Calculated properties

Co2ZnAl3(110) slab (P4/mmm), 6.1 Å film by r2SCAN -> electronic DOS in a window of about ±0.2 eV centered on the Fermi energy 0.325 states/eV per atom, largest atomic spin magnetic moment 1.295 μ_B
Sr2SbBr (I41/amd) by OFR2 (remark: doubtful: it includes the strain energy of another functional's geometry) -> formation energy per atom -1.7 eV atom⁻¹
Co3Sn2 (C2/m), Sb substituting for Sn (6-fold site), 1 in 12 by r2SCAN -> largest atomic spin magnetic moment 1.632 μ_B
In7GaP7As (Pm), neutral In vacancy (site 6 of 7), 32-atom cell, from the pure elements by r2SCAN -> energy of formation 4.7 eV
La2Rh4AlGe3 (P-4m2) by r2SCAN+SOC -> electronic DOS in a window of about ±0.4 eV centered on the Fermi energy 0.602 states/eV per atom
YRh2PdGa4 (R-3m), neutral gallium-site vacancy (10-fold site), 32-atom cell, from the pure elements by PET-MAD-S 1.6 (machine-learned potential) -> energy of formation 1.5 eV
Sr4SbP2 (I-42d), germanium atom occupying an antimony lattice site, 1 in 4 by MS1 (remark: doubtful: it includes the strain energy of another functional's geometry) -> ΔE_sub 1.5 eV
MgAgInSe2S (Cm) by r2SCAN -> transverse wave speed cT in a polycrystalline solid 1.813 km s⁻¹, Debye characteristic temperature from elastic data 204.9 K
Y3CuO6(110) slab (P-1), 5.8 Å film by r2SCAN -> EA 4.6 eV
CaRu2SiP (Fmm2) by PBEsol -> volume 16 A^3/atom
Hf2ZrVN4 (R3m), titanium atom occupying a hafnium lattice site (site 2 of 2), 1 in 8 by PBEsol (remark: doubtful: the cells may differ in a second way, such as a distortion that only some of them made, so their differences needn't come from the stated change) -> electronic DOS in a window of about ±0.4 eV centered on the Fermi energy 0.384 states/eV per atom
La4RuAu(110) slab (C2/c), 13.9 Å film by r2SCAN -> WF 2.8 eV
ZrPt7Ge2(100) slab (I4/mmm), 6.0 Å film by HSE06 (remark: doubtful: it includes the strain energy of another functional's geometry) -> surface energy σ 1.9 J/m²
YInSn(11-20) slab (P3m1), 4.6 Å film by r2SCAN -> electronic DOS in a window of about ±0.2 eV centered on the Fermi energy 0.605 states/eV per atom
La4AuBr5(010) slab (C2/m), 6.1 Å film by vdW-DF2 -> WF 2.9 eV
GeBi4Te7 (P-3m1), Ir substituting for Bi (site 2 of 2), 1 in 12 by HSE06 -> theoretical widest band gap in the vicinity of the Fermi level 0.916 eV, theoretical E_LUMO − E_HOMO 0.916 eV [expt.: undoped GeBi4Te7 (P-3m1): band gap = 0.21 eV (electrical resistivity)]